{"formula": "hexagonal AgCuAl₂O₄", "sg": "P-6m2", "case": "under 9 GPa pressure", "xc": "PBEsol", "lattice constant a [Å]": 2.813, "lattice constant c [Å]": 11.64, "density [g/cm³]": 6.022, "mean distance to the nearest neighbour [Å]": 1.889, "mean distance from the Ag site to its 2 nearest neighbours [Å]": 2.065}
{"formula": "spinel zinc gallium oxide", "xc": "PBEsol", "formation energy [eV per atom]": -1.86}
{"formula": "tetragonal MnFePdNi₅", "sg": "P4/mmm", "xc": "MACE-MPA-0 (machine-learned potential)", "formation energy [eV per atom]": -0.09}
{"formula": "trigonal VMo₃N₄", "sg": "P-3m1", "case": "(0001)-plane biaxial strain: +1%", "xc": "PBEsol", "density of states within about 0.2 eV of the Fermi level [states/eV per atom]": 0.427, "energy relative to the unstrained cell [meV/atom]": 3.954, "mean in-plane stress, positive in tension [GPa]": 6.853}
{"formula": "orthorhombic ordered Hf₀.₅Ti₁.₅N", "sg": "Amm2", "xc": "r2SCAN+rVV10", "calculated band gap [eV]": 0.00}
{"formula": "orthorhombic nickel monogermanide", "sg": "Pnma", "xc": "LAK", "remark": "doubtful: it includes the strain energy of another functional's geometry", "formation energy [eV per atom]": -0.13}
{"formula": "orthorhombic PtAgCuAl", "sg": "Pmmm", "case": "ε_biax = +2% in the (001) plane, all other strains zero", "xc": "PBE", "density of states within about 0.2 eV of the Fermi level [states/eV per atom]": 0.390, "mean Fermi velocity [10⁵ m/s]": 6.779, "energy relative to the unstrained cell [meV/atom]": 12.17, "mean in-plane stress, positive in tension [GPa]": 6.168}
{"formula": "Sn2S3Te", "sg": "P3m1", "xc": "PBE+D3(BJ)", "lattice constant a [Å]": 3.742, "lattice constant c [Å]": 12.08, "density [g/cm³]": 5.228, "mean distance to the nearest neighbour [Å]": 2.656}